Computed values

Compound, Space group, Case, Theory, Remark, Result
Zr0.267Ti0.733S3, #11, statistically disordered mixed crystal, r²SCAN+rVV10, -, V/N 19.2 Å³ per atom
monoclinic ZrO2, -, titanium–carbon defect pair (TiZr–CO), HSE, -, metastable E(+4/+5) - E_VBM 1.82 eV; metastable E_CBM - E(+4/+5) 3.38 eV; metastable E(+3/+4) - E_VBM 2.63 eV; metastable E_CBM - E(+3/+4) 2.58 eV; metastable E(+2/+3) - E_VBM 2.45 eV; metastable E_CBM - E(+2/+3) 2.76 eV
theta-Al2Cu, #140, Sn at infinite dilution, r²SCAN, it replaces Al, enthalpy of solution at saturation 0.81 eV; relaxation volume ΔV_rel 8.8 Å³ per solute atom; strongest solute–vacancy binding energy among neighboring sites 0.22 eV
zinc-blende CdTe, -, vacancy–arsenic defect pair (VCd–AsTe), HSE, As_Te–v_Cd(+3) can rearrange into a lower defect; As_Te–v_Cd can rearrange into a lower defect; the host may rearrange around As_Te(+1), "binding energy of the complex (EF at the VBM, energy cost of separating the pair) 2.39 eV"
ordered In0.25Al0.75N, #8, "(10-1) facet, InAlN2 termination above N, from the bulk band edges", r²SCAN, -, CBM depth below vacuum 2.28 eV
TiZr2Mg, #123, "(100) facet, 2 Zr termination above MgTi", r²SCAN, -, work function φ 3.31 eV
SnPd2Dy, #225, "(110) facet, SnPd2Dy termination above SnPd2Dy", r²SCAN, -, outward relaxation of surface Dy atoms relative to the slab center 0.20 Å; outward relaxation of surface Pd atoms relative to the slab center -0.14 Å; outward relaxation of surface Sn atoms relative to the slab center 0.02 Å
BaIn2O4, P21/c, "Mg on In's site, site 4e at 0.08 0.24 0.19", r²SCAN with HSE06 band edges, further charges may be stable, photoluminescence linewidth at 300 K for recombination of a conduction-band electron with the defect in charge state 0 0.48 eV
FeSr2O4, #139, "(110) facet, a half-occupied layer of O termination above Sr2FeO2", r²SCAN, -, outward relaxation of surface O atoms relative to the slab center -0.23 Å
TiLa2O5, #62, substitutional manganese impurity at the titanium site (MnTi), r²SCAN with HSE06 band edges, further charges may be stable, number of unpaired electrons in the +1 charge state 2; number of unpaired electrons in the 0 charge state 3; number of unpaired electrons in the -1 charge state 4; number of unpaired electrons in the -2 charge state 5
AmSb, #225, "(111) facet, a half-occupied layer of Am termination above Sb", r²SCAN+rVV10, -, surface energy γ 1.35 J/m²
In2BaSe4, #70, "(001) facet, a half-occupied layer of Ba termination above Se, In2Se2, Se, Ba and Se, from the bulk band edges", r²SCAN+rVV10, -, CBM depth below vacuum 2.31 eV